hexagonal YPd<sub>2</sub>Si (P6<sub>3</sub>/mmc, #194) was studied in r2SCAN+D3(BJ)-ATM, where its average DOS within approximately ±0.2 eV of the Fermi level equals 0.426 states/eV per atom.